Computed values

When NbRuCu₄ (#216) is calculated with r2SCAN meta-GGA, the formation energy is -0.03 eV per atom.
We ran r2SCAN meta-GGA on Nd6IrO12 (R-3) and found that its formation energy is -3.07 eV per atom.
We ran r2SCAN+U+rVV10 on KAg₂MoCl₈ (#2) and found that its formation energy is -1.04 eV per atom.
We ran r2SCAN meta-GGA on LaMnFeGe₂ (#119) and found that its formation energy is -0.53 eV per atom.
When LaAgAl6 (P4/mmm) is calculated with r2SCAN meta-GGA, the formation energy is -0.26 eV per atom.
We ran r2SCAN+U on CrNb₂O₆ (#15) and found that its formation energy is -2.75 eV per atom.
We ran r2SCAN+rVV10 on C15H12ClN3O5 (P21) and found that its formation energy is -0.20 eV per atom.
When Sn2B2O5 (P1) is calculated with r2SCAN meta-GGA, the formation energy is -2.03 eV per atom.
We ran r2SCAN+rVV10 on Tl3YAc2S6 (C2/m) and found that its formation energy is -1.72 eV per atom.
When Sr₃Al₂VO₉ (#164) is calculated with r2SCAN meta-GGA, the formation energy is -3.04 eV per atom.
When Cu(O₂)F (#20) is calculated with r2SCAN+rVV10, the formation energy is -0.80 eV per atom.
We ran r2SCAN meta-GGA on EuAcMg2 (P4/mmm) and found that its formation energy is -0.10 eV per atom.
When BaAu₅Ge₂ (#71) is calculated with r2SCAN meta-GGA, the formation energy is -0.34 eV per atom.
When ordered Ba₀.₅Ca₁.₅Ag (#12) is calculated with r2SCAN meta-GGA, the formation energy is -0.17 eV per atom.
We ran r2SCAN meta-GGA on La₅Zn₃ (#140) and found that its formation energy is -0.20 eV per atom.
We ran r2SCAN meta-GGA on Nb₂MoCr (#74) and found that its formation energy is 0.04 eV per atom.